First-principles data

| Crystal | Space group | Theory | Remark | E_f [eV per atom] |
|---|---|---|---|---|
| Sn2Ge3 | R-3m, rhombohedral | HSE06 hybrid DFT | doubtful: it includes the strain energy of another functional's geometry | 0.08 |